Simulation summary

crystal, system, theory, remark, "log10 k for the surface reaction of the adsorbed reactant (k in s⁻¹, 100 °C)", "log10 k for the surface reaction of the adsorbed reactant (k in s⁻¹, 200 °C)", "log10 k for the surface reaction of the adsorbed reactant (k in s⁻¹, 300 °C)", "log10 k for the surface reaction of the adsorbed reactant (k in s⁻¹, 400 °C)"
OH-terminated α-cristobalite SiO₂(101) with 4.9 OH nm⁻² as single silanols, "reaction La-O-H* + Sn(NMe2)4 → La-O-Sn(NMe2)3* + HNMe2 (next cycle's ligand exchange; following O-H* + LaCp3 → O-La(C5H5)2* + CpH and then O-La(C5H5)2* + H2O → O-La(C5H5)(OH)* + CpH and then O-La(C5H5)(OH)* + H2O → O-La(OH)2* + CpH; the grafted La is bonded to two O and two OH of the surface), periodic cell with a 1.63 nm² cross section", transition-state theory on r2SCAN+rVV10, this method missed its lab check on barriers; the products lie above the transition state; the reference surface relaxed to a lower form; the starting fragment isn't quite the equation's, 9.4, 9.9, 10.2, 10.4